Calculated properties

Sr2MoWO6 (P-1)
functional: BEEF-vdW
remark: doubtful: the cell and its end members may not have kept one structure
energy of mixing ΔE$_{mix}$ (reference states: SrMoO$_{3}$ and SrWO$_{3}$, both in space group C2/m): -18.75 meV atom⁻¹